{"formula": "gas-phase reaction RuCpH(CO)2 → RuCpH(CO) + CO", "xc": "a collision-limit estimate on CCSD(T)//PBE0-D3(BJ)", "remark": "not checked against measurements", "log10(k∞,max/s⁻¹) at 200 °C": -8.1, "log10(k∞,max/s⁻¹) at 300 °C": -3.4, "log10(k∞,max/s⁻¹) at 400 °C": -0.2}
{"formula": "gas-phase reaction AsMe2(tBu) → AsMe2 + tBu", "xc": "a collision-limit estimate on PBE0-D3(BJ)", "remark": "not checked against measurements", "log10(k∞,max/s⁻¹) at 200 °C": -4.6, "log10(k∞,max/s⁻¹) at 300 °C": -0.3, "log10(k∞,max/s⁻¹) at 400 °C": 2.7}
{"formula": "gas-phase reaction [Zn(OH)2]2 → 2 Zn(OH)2", "xc": "a collision-limit estimate on ωB97M(2)//PBE0-D3(BJ)", "remark": "not checked against measurements", "log10(k∞,max/s⁻¹) at 200 °C": 1.5, "log10(k∞,max/s⁻¹) at 300 °C": 4.4, "log10(k∞,max/s⁻¹) at 400 °C": 6.4}
{"formula": "gas-phase reaction Si(OMe)3(SMe) → Si(OMe)3 + SMe", "xc": "a collision-limit estimate on r²SCAN-D4//PBE0-D3(BJ)", "remark": "not checked against measurements", "log10(k∞,max/s⁻¹) at 200 °C": -21.6, "log10(k∞,max/s⁻¹) at 300 °C": -14.6, "log10(k∞,max/s⁻¹) at 400 °C": -9.6}
{"formula": "the gas-phase reaction Fe(vtms)(CO)4 → Fe(vtms)(CO)3 + CO", "case": "vtms: vinyltrimethylsilane", "xc": "a collision-limit estimate on PBE0-D3(BJ)", "remark": "not checked against measurements; a ground state's spin is unsure", "log10(k∞,max/s⁻¹) at 200 °C": 2.8, "log10(k∞,max/s⁻¹) at 300 °C": 5.4, "log10(k∞,max/s⁻¹) at 400 °C": 7.2}
{"formula": "gas-phase reaction WF5(OH) → WF4(OH) + F", "xc": "a collision-limit estimate on PBE0-D3(BJ)", "remark": "not checked against measurements", "log10(k∞,max/s⁻¹) at 200 °C": -32.8, "log10(k∞,max/s⁻¹) at 300 °C": -24.1, "log10(k∞,max/s⁻¹) at 400 °C": -18.0}
{"formula": "gas-phase reaction [Ti(NHMe)4]2 → 2 Ti(NHMe)4", "xc": "a collision-limit estimate on r²SCAN-D4//PBE0-D3(BJ)", "remark": "not checked against measurements; at the collision or kT/h limit", "log10(k∞,max/s⁻¹) at 300 °C": 13.1, "log10(k∞,max/s⁻¹) at 400 °C": 13.1}
{"formula": "gas-phase reaction AlMe3(NH2Me) → AlMe3 + MeNH2", "xc": "a collision-limit estimate on PBE0-D3(BJ)", "remark": "not checked against measurements", "log10(k∞,max/s⁻¹) at 200 °C": 6.1, "log10(k∞,max/s⁻¹) at 300 °C": 8.2, "log10(k∞,max/s⁻¹) at 400 °C": 9.6}
{"formula": "the gas-phase reaction NbCl4(SMe) → NbCl4 + SMe", "xc": "a collision-limit estimate on ωB97M-V//PBE0-D3(BJ)", "remark": "not checked against measurements", "log10(k∞,max/s⁻¹) at 200 °C": -1.3, "log10(k∞,max/s⁻¹) at 300 °C": 2.2, "log10(k∞,max/s⁻¹) at 400 °C": 4.6}
{"formula": "gas-phase reaction ZnCl(NEt2) → ZnCl + NEt2", "xc": "a collision-limit estimate on ωB97M-V//PBE0-D3(BJ)", "remark": "not checked against measurements; unsure, as CCSD(T) disagrees", "log10(k∞,max/s⁻¹) at 200 °C": -13.0, "log10(k∞,max/s⁻¹) at 300 °C": -7.5, "log10(k∞,max/s⁻¹) at 400 °C": -3.6}
{"formula": "gas-phase reaction VCl3(hmds) → VCl3 + hmds", "case": "hmds: bis(trimethylsilyl)amido", "xc": "a collision-limit estimate on ωB97M-V//PBE0-D3(BJ)", "remark": "not checked against measurements", "log10(k∞,max/s⁻¹) at 200 °C": -11.4, "log10(k∞,max/s⁻¹) at 300 °C": -5.8, "log10(k∞,max/s⁻¹) at 400 °C": -1.8}
{"formula": "the gas-phase reaction Co(CO)2(NO)(SMe2) → Co(CO)(NO)(SMe2) + CO", "xc": "a collision-limit estimate on PBE0-D3(BJ)", "remark": "not checked against measurements; the functionals disagree widely", "log10(k∞,max/s⁻¹) at 200 °C": 3.5, "log10(k∞,max/s⁻¹) at 300 °C": 6.1, "log10(k∞,max/s⁻¹) at 400 °C": 7.8}
{"formula": "gas-phase reaction SnMe3(NHtBu) → SnMe3 + NHtBu", "xc": "a collision-limit estimate on ωB97M-V//PBE0-D3(BJ)", "remark": "not checked against measurements", "log10(k∞,max/s⁻¹) at 200 °C": -13.4, "log10(k∞,max/s⁻¹) at 300 °C": -7.6, "log10(k∞,max/s⁻¹) at 400 °C": -3.6}
{"formula": "gas-phase reaction LaBr3 → LaBr2 + Br", "xc": "a collision-limit estimate on r²SCAN-D4//PBE0-D3(BJ)", "remark": "not checked against measurements", "log10(k∞,max/s⁻¹) at 200 °C": -33.4, "log10(k∞,max/s⁻¹) at 300 °C": -24.6, "log10(k∞,max/s⁻¹) at 400 °C": -18.5}
{"formula": "gas-phase reaction SnCl3(StBu) → SnCl3 + StBu", "xc": "a collision-limit estimate on ωB97M(2)//PBE0-D3(BJ)", "remark": "not checked against measurements", "log10(k∞,max/s⁻¹) at 200 °C": -11.9, "log10(k∞,max/s⁻¹) at 300 °C": -6.4, "log10(k∞,max/s⁻¹) at 400 °C": -2.5}
{"formula": "the gas-phase reaction Ir(Me-amd)(C2H4)2 → Ir(C2H4)2 + Me-amd", "case": "Me-amd: N,N'-dimethylacetamidinato", "xc": "a collision-limit estimate on ωB97M-V//PBE0-D3(BJ)", "remark": "not checked against measurements; unsure, as CCSD(T) disagrees", "log10(k∞,max/s⁻¹) at 200 °C": -15.8, "log10(k∞,max/s⁻¹) at 300 °C": -9.5, "log10(k∞,max/s⁻¹) at 400 °C": -5.1}